Within DFT (PBE), intermetallic FeCoSn₂ in P6/mmm, No. 191 (+2.4% biaxial strain parallel to (0001)) is found to have a magnetic moment of 0.46 μ_B/atom. Within DFT (PBEsol), intermetallic Co₃Pd in C2/m, No. 12 (-1.5% biaxial strain parallel to (001)) is found to have a magnetic moment of 1.35 μ_B/atom. Within DFT (PBEsol), intermetallic FePt₂Ni₉ in Cmmm, No. 65 is found to have a magnetic moment of 0.82 μ_B/atom. intermetallic MnFePtNi in Pmmm, No. 47 (+1% biaxial strain parallel to (001)) was studied in DFT (PBE), where its magnetic moment equals 1.79 μ_B/atom. Within DFT (PBEsol), the hafnium vanadium sulfide HfVS₄ in P2₁/c, No. 14 is found to have a magnetic moment of 0.17 μ_B/atom. Within DFT (PBE), Ba2MnFeO6 in P4/mmm is found to have a magnetic moment of 0.70 μ_B/atom. intermetallic Lu₂Co₂Al in Fdd2, No. 43 was studied in DFT (PBE), where its magnetic moment equals 0.00 μ_B/atom. Fe13Rh6Pd7 in R-3 was studied in DFT (PBE), where its magnetic moment equals 1.75 μ_B/atom. Within DFT (r2SCAN), ScMn4AlO7 in P63/mmc is found to have a magnetic moment of 0.00 μ_B/atom. In the lab, Pt3Fe (disordered fcc, Fm-3m) shows a saturation moment per atom of 1 μB (disordered by cold working, low temperature). intermetallic Pt₃Fe in Cmmm, No. 65 was studied in DFT (PBEsol), where its magnetic moment equals 1.00 μ_B/atom. intermetallic WCo in P6̄m2, No. 187 was studied in DFT-LDA, where its magnetic moment equals 0.14 μ_B/atom. Within DFT (r2SCAN), the sodium iridium nickel oxide Na₃IrNi₂O₆ in C2/m, No. 12 is found to have a magnetic moment of 0.00 μ_B/atom. intermetallic PdCo₂ in C2/c, No. 15 was studied in DFT (PBEsol), where its magnetic moment equals 1.26 μ_B/atom. Within DFT (PBEsol), the manganese nickel copper antimonide Mn₂NiCuSb₂ in R3m, No. 160 (ε = +1.6% along [0001], all other strain components zero) is found to have a magnetic moment of 1.43 μ_B/atom. H₄MnO₂BrCl in Cm, No. 8 (ε = +1.5% along [010], all other strain components zero) was studied in hybrid DFT (HSE06), where its magnetic moment equals 0.56 μ_B/atom. Within DFT (r2SCAN), the calcium zinc chromium oxide Ca₃ZnCrO₆ in R3̄c, No. 167 is found to have a magnetic moment of 0.00 μ_B/atom.